DFT results

Mo(CH3NCH2)* → Mo* + CH3NCH2* on the Mo(111) surface
functional: r²SCAN+rVV10//rev-vdW-DF2
remark: this method puts whole depositions too far uphill
reaction energy (each species adsorbed separately): -0.03 eV